Q: What does BEEF-vdW give for tetragonal Zr5VAu2 (P-4m2, No. 115) (remark: not the ground state)?
A: The enthalpy of formation is -0.2 eV/atom.

Q: What does LAK give for monoclinic ordered K0.4Li0.6I (C2/m, No. 12) (remark: doubtful: it includes the strain energy of another functional's geometry)?
A: The enthalpy of formation is -1.6 eV/atom.

Q: What does DFT-r2SCAN give for ZrZnCuIn (F-43m)?
A: The enthalpy of formation is -0.2 eV/atom.

Q: What does BEEF-vdW give for double perovskite Ba2ScTaO6?
A: The enthalpy of formation is -3.3 eV/atom.

Q: What does mBEEF give for In4N3Sb (Pmm2) (remark: doubtful: it includes the strain energy of another functional's geometry)?
A: The enthalpy of formation is 0.2 eV/atom.

Task: estimate the r2SCAN+D3(BJ) result for trigonal ScSiTe3 (P-31m, No. 162).
Answer: enthalpy of formation -0.8 eV/atom

Q: What does DFT-r2SCAN give for rhombohedral ordered CGe0.6Si0.4 (R3m, No. 160)?
A: The enthalpy of formation is 0.6 eV/atom.

Task: estimate the PBEsol+D3 result for CsCuAlF6 (C2) (remark: doubtful: it includes the strain energy of another functional's geometry).
Answer: enthalpy of formation -2.7 eV/atom

Q: What does DFT-HSE06 give for monoclinic Cd8S6TeSe (Pm, No. 6)?
A: The enthalpy of formation is -0.8 eV/atom.

Task: estimate the MACE-MPA-0 (machine-learned potential) result for tetragonal AgHfPd2 (P4/mmm, No. 123).
Answer: enthalpy of formation -0.6 eV/atom

Q: What does MACE-MPA-0 (machine-learned potential) give for PbHgSnS3 (P3m1)?
A: The enthalpy of formation is -0.3 eV/atom.

Q: What does PET-OMAD-S (machine-learned potential) give for tetragonal In3AsSb2 (P-4m2, No. 115)?
A: The enthalpy of formation is -0.1 eV/atom.

Q: What does PET-OMat-S (machine-learned potential) give for cubic SrTiIrIn (F-43m, No. 216)?
A: The enthalpy of formation is 0.0 eV/atom.

Task: estimate the AM05 result for tetragonal HfMnPt2 (I4/mmm, No. 139) (remark: doubtful: it includes the strain energy of another functional's geometry).
Answer: enthalpy of formation -0.7 eV/atom

Q: What does DFT-r2SCAN give for HgZn7S7Se (P3m1)?
A: The enthalpy of formation is -0.9 eV/atom.

Q: What does PET-OMat-S (machine-learned potential) give for hexagonal Mg3RhAl3Si2 (P-62m, No. 189)?
A: The enthalpy of formation is -0.3 eV/atom.

Q: What does SCAN give for tetragonal Ba8Ge2AsP (I4/mmm, No. 139) (remark: doubtful: it includes the strain energy of another functional's geometry)?
A: The enthalpy of formation is -0.8 eV/atom.

Q: What does DFT-HSE06 give for orthorhombic TiTa (Imma, No. 74)?
A: The enthalpy of formation is 0.1 eV/atom.

Task: estimate the rVV10 result for monoclinic Sb3AsS2Se4 (Cm, No. 8).
Answer: enthalpy of formation -0.3 eV/atom

Q: What does PET-MAD-S 1.6 (machine-learned potential) give for tetragonal Rb3AuI2 (I4/mmm, No. 139)?
A: The enthalpy of formation is -1.3 eV/atom.

Task: estimate the PBEsol+SOC result for Cd4Zn2STe5 (P3m1) (remark: doubtful: it includes the strain energy of another functional's geometry).
Answer: enthalpy of formation -0.4 eV/atom

Q: What does DFT-r2SCAN give for rhombohedral Na2AuF (R-3m, No. 166)?
A: The enthalpy of formation is -1.5 eV/atom.

Task: estimate the PET-OMAD-S+D3(BJ) (machine-learned potential) result for rhombohedral KLaIn2I6 (R3, No. 146) (remark: doubtful: it relaxed to a cell whose proportions differ from the given one's by over 8%).
Answer: enthalpy of formation -1.2 eV/atom

Task: estimate the RPA@r2SCAN result for monoclinic Sr2BaPbS4 (P2/m, No. 10).
Answer: enthalpy of formation -2.1 eV/atom

Task: estimate the DFT-PBEsol result for tetragonal YB2 (I4/mmm, No. 139).
Answer: enthalpy of formation 0.4 eV/atom

Task: estimate the DFT-PBEsol result for tetragonal RbKPb2Sb2 (P4mm, No. 99).
Answer: enthalpy of formation -0.3 eV/atom

Q: What does DFT-HSE06 give for tetragonal Zr2MoPd (P4/mmm, No. 123)?
A: The enthalpy of formation is -0.5 eV/atom.

Q: What does MACE-MPA-0 (machine-learned potential) give for rhombohedral LaCeTiAlO6 (R3, No. 146)?
A: The enthalpy of formation is -3.3 eV/atom.

Q: What does DFT-r2SCAN give for Pb2SnCdSe4 (Pm)?
A: The enthalpy of formation is -0.5 eV/atom.

Q: What does SCAN give for rhombohedral BaSrPtGa (R3m, No. 160)?
A: The enthalpy of formation is -0.8 eV/atom.

Task: estimate the optB88-vdW result for monoclinic Ta2VMnCo2 (C2/m, No. 12) (remark: doubtful: it includes the strain energy of another functional's geometry).
Answer: enthalpy of formation -0.3 eV/atom

Q: What does DFT (LDA) give for SnGe3O4 (Pm) (remark: doubtful: it includes the strain energy of another functional's geometry)?
A: The enthalpy of formation is -1.4 eV/atom.